Calculated properties

Formula, Symmetry, Method, Result
Ag2SrZn, Cmcm, DFT (r2SCAN), electric field gradient (EFG) Vzz at strontium nuclei -0.79 ×10²¹ V/m²; Sr quadrupolar asymmetry parameter ηQ 0.05; magnitude of CQ(Sr) 5.79 MHz; highest Sr NQR frequency 0.965 MHz; electric field gradient (EFG) Vzz at zinc nuclei -1.43 ×10²¹ V/m²; Zn quadrupolar asymmetry parameter ηQ 0.23
As4CoLa2Rh3, P-4m2, DFT (r2SCAN), electric field gradient (EFG) Vzz at lanthanum nuclei -0.91 ×10²¹ V/m²; La quadrupolar asymmetry parameter ηQ 0.35; magnitude of CQ(La) 4.52 MHz; highest La NQR frequency 0.956 MHz; electric field gradient (EFG) Vzz at cobalt nuclei -2.05 ×10²¹ V/m²; Co quadrupolar asymmetry parameter ηQ 0.00
CaGa2S4 (calcium thiogallate), Cccm, DFT (r2SCAN), electric field gradient (EFG) Vzz at calcium nuclei 1.16 ×10²¹ V/m²; Ca quadrupolar asymmetry parameter ηQ 0.81; magnitude of CQ(Ca) 1.14 MHz; highest Ca NQR frequency 0.228 MHz; electric field gradient (EFG) Vzz at gallium nuclei -3.69 ×10²¹ V/m²; Ga quadrupolar asymmetry parameter ηQ 0.48
Ni7GaGe2, I4/mmm, DFT (r2SCAN), electric field gradient (EFG) Vzz at gallium nuclei -1.87 ×10²¹ V/m²; Ga quadrupolar asymmetry parameter ηQ 0.00; magnitude of CQ(Ga) 7.73 MHz; highest Ga NQR frequency 3.87 MHz; electric field gradient (EFG) Vzz at germanium nuclei -0.11 ×10²¹ V/m²; Ge quadrupolar asymmetry parameter ηQ 0.00